crystal	symmetry	system	method	lattice constant a [Å]	lattice constant c [Å]	density [g/cm³]	mean distance to the nearest neighbour [Å]	shortest distance from O to its first shell of neighbours [Å]	longest distance from O to its first shell of neighbours [Å]
Sn2CO2	No. 119	P = 6 GPa	GGA-PBEsol	3.441	11.37	6.944	2.019	1.993	1.993